First-principles data

formula; space group; method; colour CIELAB (L*); colour CIELAB (a*); colour CIELAB (b*); colour CIELAB (C*)
As2C2Hf3Ti; P3m1; DFT-r2SCAN; 70; 0.00; 1; 1
BaLaMg2; P4/mmm; DFT-r2SCAN; 80; -5; 8; 9
AuNi2Sn4; R-3m; DFT-r2SCAN; 82; -1; -3; 3
Nb2Pd9Sb; P4/mmm; DFT-r2SCAN; 82; 1; 3; 3